DFT results

formula & symmetry & functional & refractive index for 589 nm light polarised normal to the c axis & RI at 589 nm (along c) \\
\hline
Ni$_{2}$ScTaO$_{6}$ & R3, rhombohedral & r2SCAN+U shifted to the HSE06 gap & 2.15 & 2.12 \\